Calculated properties

compound	method	shortest distance across [Å]	interface dipole [eV]
P63/mmc Zn(0001) on I4/mcm KN3(100)	r²SCAN+rVV10	2.31	0.981